Crystal; Case; Functional; Remark; Conduction band minimum below the vacuum level [eV]
SnPtS4; isolated sheet; HSE06; -; 4.64
Re2Mo2S5Se3; sheet; PBE; doubtful; 4.17
Ga6Te3Se2S; sheet; PBE+D3(BJ); doubtful; 4.02
HfZrS4; sheet; HSE06@PBE; -; 4.81